Simulation summary

CdGeAsP in I212121, No. 24, temperature: 300, mass of: P, mass: 74.9 / Boltzmann equation in r2SCAN, with P's mass set to 74.9 / wave-like tunneling fraction of the lattice thermal conductivity at 300 K from the Boltzmann transport equation in r2SCAN with the mass of one element altered 1.17 % / Γ_4ph/Γ_total of heat-carrying phonons at 300 K (r2SCAN, BTE, mass of one element changed) 11.7 % / mean free path Λ50 at which the normalized cumulative κ_lat reaches 0.5 (r²SCAN BTE, one element's mass modified, T = 300 K) 272.8 nm / lattice thermal conductivity along the a axis at 300 K from the Boltzmann transport equation in r2SCAN with the atomic mass of one element changed 8.14 W/m-K / κl,b (300 K, BTE, r2SCAN, mass substitution on one element) 8.35 W/m-K / r²SCAN Boltzmann transport lattice thermal conductivity κ_lat along c at 300 K with an artificial mass for one element 8.30 W/m-K
Cs2Mg3Te4 in Ibam, No. 72 / r2SCAN+rVV10 / largest eigenvalue of κ_lat (r2SCAN, phonon BTE, T = 300 K) 0.91 W/m-K
Ba4UN4 in C2 / r²SCAN / bulk modulus 39 GPa
ordered TiGe1.5Si0.5 in Pmma, No. 51 / r²SCAN / E_f -0.43 eV per atom
Pt6Cd2B in Fm-3m, No. 225 / r²SCAN / mass density 16.98 g/cm3 / decomposition energy (negative if stable) -66 meV per atom / cohesive energy 5.11 eV per atom / DOS at EF 0.52 per eV per atom
ScHf3N4 in Pm-3m / Meep, on r2SCAN / extinction ratio of the wire grid at 365 nm 3.0 dB / transmission of the wire grid at 365 nm 66 %
AcIr3Zn2 in P6/mmm, No. 191, (11-21) slab / r²SCAN / specific surface energy 1.56 J/m²
ordered W0.5Mo0.5O2 in Cmmm, No. 65 / r2SCAN+U (remark: without scattering by spins) / lattice thermal conductivity along the a axis at 300 K from the Boltzmann transport equation with r2SCAN+U 25.72 W/m-K / r2SCAN+U phonon thermal conductivity in the b direction at 300 K from the Boltzmann transport equation 27.41 W/m-K / c-axis lattice thermal conductivity at 300 K from the Boltzmann transport equation with r2SCAN+U 66.48 W/m-K / phonon thermal conductivity κph in the direction where it is highest, from the Boltzmann equation with r2SCAN+U at 300 K 66.48 W/m-K / average lattice thermal conductivity of the isotopically pure crystal at 300 K (BTE, r2SCAN+U) 41.15 W/m-K